Task: estimate the r2SCAN+U result for O5Sr2Ti2 in Cc.
Answer: electron density-of-states effective mass 0.72 m_e, CB effective density of states at 300 K 1.5e+19 cm^-3, energy offset of the next same-spin conduction band 0.12 eV, energy distance to the bottom of the conduction band of opposite spin 0.18 eV, mh 5.9 m_e and density of states effective mass of holes 8.2 m_e

Task: estimate the r2SCAN result for Ag2CuF4 in C2/m.
Answer: ΔE to next VB (same spin) 0.04 eV

Q: What does r2SCAN shifted to the HSE06 gap give for Rb2SnF6 in P-3m1?
A: The lowest photon energy with direct absorption coefficient α_dir ≥ 1 μm⁻¹ is 8.12 eV, the calculated absorption onset energy minus bandgap is 0.19 eV, the lowest photon energy with direct absorption coefficient α_dir ≥ 10 μm⁻¹ is 8.54 eV, the α_direct at λ = 589 nm is 0.00 per μm and the theoretical maximum power conversion efficiency of a 0.5 μm thick solar cell from direct absorption is 0.0 %.

Task: estimate the HSE06 result for AgVO3 (silver metavanadate) in R-3.
Answer: calculated band gap Eg 2.7 eV

Task: estimate the r2SCAN result for Ba2Au6SiBi in R-3m.
Answer: avg. Bader charge (Ba) 1.40 e, avg. Bader charge (Au) -0.66 e, avg. Bader charge (Si) 1.15 e and avg. Bader charge (Bi) -0.02 e

Task: estimate the r2SCAN result for InTaTi6 in R-3m.
Answer: saturation magnetic polarisation Js 0.45 T and spin polarization P at the Fermi energy 19 %

Q: What does r2SCAN+rVV10 give for MgS4Y8 in I4/m?
A: The ε″ (interband, 3 eV) is 6.1 and the ε″ (interband, 5 eV) is 4.9.

Task: estimate the r2SCAN result for Ca3ClH5 in Cmcm.
Answer: average Bader volume per Ca atom 13.3 Å³, average Bader volume per H atom 10.9 Å³ and average Bader volume per Cl atom 29.1 Å³

Q: What does r2SCAN+rVV10 give for BaTb2Te4 in Pnma?
A: The formation energy is -1.8 eV per atom.

Q: What does r2SCAN give for La10Sn3Sb3 in P-62m?
A: The lanthanum 5d occupation number per atom is 2.1, the La 5d-band center vs. EF (occupied states) is -1.62 eV, the lanthanum 4f occupation number per atom is 0.1, the La 4f-band center vs. EF (occupied states) is -1.36 eV, the tin 5s occupation number per atom is 1.4 and the Sn 5s-band center vs. EF (occupied states) is -6.99 eV.

Q: What does r2SCAN give for AgSc3Zr2 in P4/mmm?
A: The formation energy is -0.1 eV per atom.

Task: estimate the r2SCAN+U+rVV10 result for Cl4F2K2V in C2/m.
Answer: average volume per atom 22 Å^3/atom

Q: What does r2SCAN give for FeHfTa in I4mm?
A: The ε″ (interband, 3 eV) is 20 and the ε″ (interband, 5 eV) is 10.

Task: estimate the r2SCAN+rVV10 shifted to the HSE06 gap result for AtBr3Eu2 in P63mc.
Answer: real part of the refractive index at 589 nm with the electric field perpendicular to c 1.96 and RI at 589 nm (along c) 1.86

Task: estimate the r2SCAN result for C2Nb2Sc in C2/c.
Answer: volume-specific absorption cross-section σ_abs/V of a small sphere in H₂O (400–700 nm) 17 μm²/μm³ and volume-specific absorption cross-section σ_abs/V of a small sphere in H₂O (700–1350 nm) 5.9 μm²/μm³

Task: estimate the r2SCAN result for Cu3NbSe3Te in R3m.
Answer: shear modulus G 24.9 GPa, E 61.2 GPa, transverse contraction ratio 0.23, theoretical density 5.69 g/cm³, bulk modulus 37.8 GPa and universal anisotropy index A^U 0.14

Q: What does r2SCAN give for HfRh6Zr5 in C2/m?
A: The 44 component of the elastic stiffness tensor in Voigt notation is 80.2 GPa, the 55 component of the elastic stiffness tensor in Voigt notation is 45.7 GPa, the 66 component of the elastic stiffness tensor in Voigt notation is 85.3 GPa, the 15 component of the elastic stiffness tensor in Voigt notation is 11.0 GPa, the 25 component of the elastic stiffness tensor in Voigt notation is -3.5 GPa and the 35 component of the elastic stiffness tensor in Voigt notation is -6.5 GPa.

Task: estimate the r2SCAN+rVV10 result for TlInPaCl6 in P-31c.
Answer: effective mass of electrons in the (001) plane 37 m_e and electron effective mass along c 25 m_e

Task: estimate the r2SCAN shifted to the HSE06 gap result for KO8Rb3 in I-42m.
Answer: calculated absorption onset energy minus bandgap 0.05 eV, lowest photon energy with direct absorption coefficient α_dir ≥ 10 μm⁻¹ 2.69 eV, α_direct at λ = 589 nm 0.00 per μm and theoretical maximum power conversion efficiency of a 0.5 μm thick solar cell from direct absorption 7.2 %

Q: What does r2SCAN give for AlNi2Sr in P63/mmc?
A: The EFG Vzz (Sr) is -10.4 ×10²¹ V/m², the asymmetry parameter η of the Sr EFG tensor is 0.00, the Sr quadrupolar coupling magnitude is 77.0 MHz, the highest zero-field quadrupole resonance frequency of the Sr nuclei is 12.8 MHz, the EFG Vzz (Ni) is 3.68 ×10²¹ V/m² and the asymmetry parameter η of the Ni EFG tensor is 0.00.

Task: estimate the r2SCAN+U result for ZnFe2O4 (zinc ferrite) in R3m.
Answer: electron band mass 2.70 m_e

Task: estimate the r2SCAN+rVV10 shifted to the HSE06 gap result for Cs3LaSm2Te6 in C2/m (remark: 4f levels left out).
Answer: calculated absorption onset energy minus bandgap 0.67 eV, lowest photon energy with direct absorption coefficient α_dir ≥ 10 μm⁻¹ 2.76 eV, α_direct at λ = 589 nm 0.00 per μm and theoretical maximum power conversion efficiency of a 0.5 μm thick solar cell from direct absorption 7.0 %

Task: estimate the HSE06 result for CrNb2O6 in C2/c.
Answer: calculated smallest valence-to-conduction band separation at the same k-point 2.79 eV

Task: estimate the r2SCAN result for IrMgRuSn in F-43m.
Answer: minimum Mg–Ir interatomic distance 2.72 Å, minimum Mg–Ru interatomic distance 2.72 Å and minimum Ru–Sn interatomic distance 2.72 Å

Task: estimate the r2SCAN+U+rVV10 result for C14H18N2Ni2O14 in P-1.
Answer: bulk modulus K 33 GPa

Task: estimate the r2SCAN result for Ru5Sc4W in P4/mmm.
Answer: bulk modulus K 171 GPa

Q: What does HSE06 give for Ca2MgBiN in P4/mmm?
A: The calculated band gap Eg is 0.0 eV.

Q: What does r2SCAN give for ScPd2Au8 in C2/m?
A: The ε″ (interband, 0.5 eV) is 94, the ε″ (interband, 0.75 eV) is 49, the ε″ (interband, 1 eV) is 30, the ε″ (interband, 1.25 eV) is 28, the ε″ (interband, 1.5 eV) is 26 and the ε″ (interband, 2 eV) is 20.

Task: estimate the r2SCAN result for GdNi2P2 in I4/mmm.
Answer: colour parameter L* 74, a* (CIELAB colour) -1, CIELAB b* (+ yellow, − blue) 5 and C* 5

Task: estimate the r2SCAN+rVV10 result for Rb2PtCl6 in Fm-3m.
Answer: formation energy -1.6 eV per atom
In experiments on it, the formation enthalpy is -1245.6 kJ/mol (298 K).

Q: What does r2SCAN give for TaW3 in Cmcm?
A: The average Bader volume per Ta atom is 14.1 Å³ and the average Bader volume per W atom is 17.1 Å³.

Task: estimate the r2SCAN+rVV10 shifted to the HSE06 gap result for C32H28N6NiO4 in P-1.
Answer: n(0) 1.76, high-frequency relative permittivity 3.11, refractive index at 589 nm 1.80, zero-frequency electronic birefringence Δn(0) 0.226, birefringence at 589 nm 0.249 and Abbe number (νd) 27